Relaxed structures from a DFT study of the etch step (*O)2Si(OH)2 + HF(g) + NH3(g) → (*O)2SiF(OH) + H2O(g) + NH3(g) (HF replacing OH, with NH3 as the proton's relay) on amorphous SiO2 with 4.1 OH per nm²

They can include metastable forms and reference structures, such as a clean host or a free molecule. Learned potentials proposed many of the starting structures, and made any amorphous part.

A slab (FH16NO60Si29), relaxed in r2SCAN+rVV10 with the first 34 atoms held:
107
Lattice="12.0481 0 0 -0.1842 12.0409 0 0 0 27.5" pbc="T T F"
H 6.495 8.504 6
H 1.397 2.37 6.221
H 5.891 4.253 6.189
H 11.44 11.547 6.235
O 0.269 11.591 6.618
O 0.771 2.226 6.933
O 8.161 3.645 7.092
H 10.633 4.226 7.212
Si 6.606 3.958 7.436
Si 6.571 8.685 7.449
Si 0.771 0.764 7.654
O 7.192 10.182 7.743
H 2.94 4.14 7.884
Si 9.444 3.98 8.027
O 5.941 2.668 8.148
O 7.549 7.546 8.092
O 5.076 8.57 8.086
O 2.237 0.405 8.21
O 6.488 5.182 8.481
O 9.145 0.083 8.704
O 11.695 0.874 8.784
O 9.067 5.368 8.81
O 3.884 10.753 8.875
O 9.703 2.679 8.951
Si 7.654 6.183 8.968
Si 7.948 10.878 9
Si 3.326 0.06 9.347
Si 10.2 1.178 9.301
Si 4.285 9.267 9.312
O 8.806 9.659 9.647
O 2.968 8.441 9.835
O 6.863 11.426 10.101
O 5.329 9.28 10.562
O 2.308 11.819 10.685
Si 3.023 4.295 9.328
O 3.035 5.892 9.449
O 4.468 1.164 9.661
Si 5.368 2.511 9.668
O 4.387 3.743 9.993
O 1.815 3.591 10.154
O 7.317 6.419 10.535
Si 2.857 7.016 10.564
O 6.524 2.611 10.809
O 10.356 1.104 10.899
Si 9.191 9.473 11.22
O 1.411 6.756 11.253
O 11.731 3.291 11.537
O 10.669 10.008 11.526
O 4.131 7.031 11.581
O 9.033 3.194 11.741
Si 1.294 3.314 11.663
O 8.999 7.957 11.71
Si 7.107 11.492 11.706
Si 10.444 2.382 11.901
Si 4.964 8.402 11.911
O 7.971 0.861 12.041
Si 7.614 2.435 12.002
Si 7.658 7.076 11.968
Si 1.994 0.274 12.137
O 8.162 10.351 12.103
O 1.95 1.917 12.231
O 0.326 11.779 12.384
O 6.404 7.988 12.495
O 1.731 4.563 12.646
Si 1.186 6.117 12.732
O 5.859 11.332 12.723
O 3.968 9.274 12.838
Si 11.396 10.589 12.85
O 7.95 6.036 13.161
O 11.729 6.116 13.325
O 2.76 11.65 13.286
O 10.694 1.863 13.388
O 0.194 9.328 13.407
O 7.13 2.769 13.509
O 1.969 7.189 13.681
O 10.338 11.262 13.897
Si 3.365 10.276 13.954
H 3.266 3.284 14.292
Si 1.157 8.444 14.374
Si 5.955 11.287 14.374
Si 10.33 0.749 14.504
H 8.032 10.465 14.595
Si 8.283 6.414 14.725
O 9.74 7.146 14.749
H 3.114 1.73 14.802
Si 11.224 6.529 14.845
O 6.222 0.749 14.928
O 8.767 1.007 14.862
Si 7.384 1.878 14.878
O 2.28 9.493 14.871
O 7.127 10.278 14.871
O 4.564 10.7 14.931
N 2.998 2.701 15.081
H 7.056 8.269 15.162
H 1.863 2.937 15.36
O 7.144 7.332 15.384
O 0.175 7.697 15.424
F 0.673 3.179 15.61
O 8.419 5.044 15.594
O 11.323 0.915 15.749
H 11.803 4.477 15.731
H 11.809 1.767 15.804
O 11.154 5.226 15.79
H 3.631 2.887 15.853
H 9.343 4.882 15.87
H 7.538 3.711 16.084
O 7.175 2.803 16.162

A slab (FH16NO60Si29), relaxed in r2SCAN+rVV10 with the first 34 atoms held:
107
Lattice="12.0481 0 0 -0.1842 12.0409 0 0 0 27.5" pbc="T T F"
H 6.495 8.504 6
H 1.397 2.37 6.221
H 5.891 4.253 6.189
H 11.44 11.547 6.235
O 0.269 11.591 6.618
O 0.771 2.226 6.933
O 8.161 3.645 7.092
H 10.633 4.226 7.212
Si 6.606 3.958 7.436
Si 6.571 8.685 7.449
Si 0.771 0.764 7.654
O 7.192 10.182 7.743
H 2.94 4.14 7.884
Si 9.444 3.98 8.027
O 5.941 2.668 8.148
O 7.549 7.546 8.092
O 5.076 8.57 8.086
O 2.237 0.405 8.21
O 6.488 5.182 8.481
O 9.145 0.083 8.704
O 11.695 0.874 8.784
O 9.067 5.368 8.81
O 3.884 10.753 8.875
O 9.703 2.679 8.951
Si 7.654 6.183 8.968
Si 7.948 10.878 9
Si 3.326 0.06 9.347
Si 10.2 1.178 9.301
Si 4.285 9.267 9.312
O 8.806 9.659 9.647
O 2.968 8.441 9.835
O 6.863 11.426 10.101
O 5.329 9.28 10.562
O 2.308 11.819 10.685
Si 3.01 4.293 9.332
O 3.013 5.89 9.466
O 4.47 1.162 9.656
Si 5.362 2.512 9.662
O 4.379 3.742 9.99
O 1.798 3.601 10.158
O 7.307 6.45 10.521
Si 2.85 7.022 10.573
O 6.538 2.61 10.78
O 10.341 1.097 10.903
Si 9.184 9.473 11.219
O 1.407 6.807 11.28
O 10.661 10.017 11.504
O 11.725 3.269 11.56
O 4.13 7.029 11.588
Si 1.292 3.315 11.674
O 9.001 7.961 11.727
Si 7.092 11.492 11.707
O 9.032 3.174 11.774
Si 10.442 2.36 11.926
Si 4.982 8.393 11.909
Si 7.598 2.434 11.995
Si 7.677 7.053 11.969
Si 1.997 0.292 12.134
O 7.953 0.857 12.059
O 8.147 10.344 12.107
O 1.965 1.926 12.215
O 0.307 11.832 12.35
O 6.403 7.932 12.528
O 1.68 4.588 12.641
Si 1.148 6.13 12.735
O 5.838 11.321 12.715
Si 11.402 10.625 12.804
O 3.998 9.23 12.88
O 8.007 5.927 13.057
O 11.692 6.205 13.317
O 0.256 9.387 13.335
O 2.736 11.598 13.254
O 10.705 1.827 13.415
O 7.051 2.779 13.475
O 1.948 7.177 13.729
O 10.329 11.258 13.863
Si 3.37 10.279 13.953
H 7.92 10.23 14.329
Si 1.136 8.49 14.351
Si 5.942 11.299 14.372
Si 10.256 0.714 14.497
Si 8.441 5.942 14.636
H 3.692 6.801 14.631
Si 7.313 1.899 14.84
O 9.683 6.988 14.791
O 6.17 0.769 14.913
O 8.723 1.083 14.865
Si 11.238 6.57 14.873
O 2.305 9.466 14.885
O 7.139 10.351 14.879
O 4.557 10.698 14.942
H 5.292 7.219 14.985
O 9.045 4.493 15.065
N 4.426 6.806 15.344
O 0.102 7.828 15.396
H 8.436 3.93 15.601
O 7.214 6.418 15.555
H 4.72 5.808 15.69
O 11.194 0.747 15.81
H 10.822 4.682 15.814
O 11.54 5.332 15.861
H 6.613 5.689 15.892
O 7.254 2.888 16.11
H 4.109 7.369 16.128
H 6.471 3.517 16.183
F 5.493 4.694 16.157
H 11.063 1.434 16.465

A slab (FH16NO60Si29), relaxed in r2SCAN+rVV10 with the first 34 atoms held:
107
Lattice="12.0481 0 0 -0.1842 12.0409 0 0 0 27.5" pbc="T T F"
H 6.495 8.504 6
H 1.397 2.37 6.221
H 5.891 4.253 6.189
H 11.44 11.547 6.235
O 0.269 11.591 6.618
O 0.771 2.226 6.933
O 8.161 3.645 7.092
H 10.633 4.226 7.212
Si 6.606 3.958 7.436
Si 6.571 8.685 7.449
Si 0.771 0.764 7.654
O 7.192 10.182 7.743
H 2.94 4.14 7.884
Si 9.444 3.98 8.027
O 5.941 2.668 8.148
O 7.549 7.546 8.092
O 5.076 8.57 8.086
O 2.237 0.405 8.21
O 6.488 5.182 8.481
O 9.145 0.083 8.704
O 11.695 0.874 8.784
O 9.067 5.368 8.81
O 3.884 10.753 8.875
O 9.703 2.679 8.951
Si 7.654 6.183 8.968
Si 7.948 10.878 9
Si 3.326 0.06 9.347
Si 10.2 1.178 9.301
Si 4.285 9.267 9.312
O 8.806 9.659 9.647
O 2.968 8.441 9.835
O 6.863 11.426 10.101
O 5.329 9.28 10.562
O 2.308 11.819 10.685
Si 3.016 4.298 9.329
O 3.052 5.893 9.461
O 4.471 1.162 9.655
Si 5.363 2.507 9.66
O 4.377 3.734 10.007
O 1.795 3.619 10.151
O 7.297 6.435 10.525
Si 2.848 7.022 10.566
O 6.529 2.619 10.791
O 10.343 1.099 10.903
O 1.4 6.769 11.245
Si 9.199 9.467 11.216
O 10.674 10.018 11.495
O 11.723 3.277 11.552
O 4.131 7.029 11.592
Si 1.284 3.319 11.663
O 9.009 7.946 11.702
Si 7.101 11.462 11.717
O 9.034 3.166 11.782
Si 10.45 2.355 11.931
Si 4.969 8.417 11.919
Si 7.609 2.413 11.987
Si 7.669 7.071 11.962
Si 2 0.292 12.136
O 7.947 0.843 12.063
O 8.162 10.328 12.092
O 1.974 1.938 12.205
O 0.314 11.83 12.346
O 6.399 7.961 12.509
O 1.699 4.588 12.64
Si 1.14 6.144 12.727
O 5.861 11.276 12.737
O 3.962 9.26 12.846
Si 11.402 10.623 12.807
H 4.644 5.505 12.933
H 5.222 3.952 13.041
O 7.944 5.96 13.087
O 11.686 6.172 13.306
O 0.239 9.377 13.337
O 2.751 11.631 13.26
O 10.721 1.836 13.419
O 7.024 2.784 13.454
H 3.664 4.314 13.499
N 4.626 4.647 13.486
O 1.944 7.198 13.679
O 10.34 11.279 13.854
Si 3.356 10.286 13.954
Si 1.145 8.484 14.346
Si 5.952 11.273 14.399
Si 10.261 0.717 14.503
H 5.034 4.785 14.542
Si 8.355 6.151 14.673
O 9.687 7.082 14.728
Si 7.312 1.909 14.84
O 6.193 0.759 14.89
O 8.742 1.151 14.872
Si 11.216 6.58 14.851
O 2.277 9.499 14.873
O 4.553 10.688 14.935
H 7.184 9.49 15.041
O 7.212 10.449 14.957
O 8.833 4.726 15.271
O 0.118 7.799 15.383
O 7.181 6.92 15.466
H 8.209 4.094 15.699
F 5.59 4.84 15.73
H 6.448 6.32 15.725
O 11.194 0.752 15.817
O 11.417 5.329 15.844
H 10.612 4.788 15.885
H 6.425 3.601 16.042
O 7.161 2.914 16.088
H 11.047 1.427 16.482
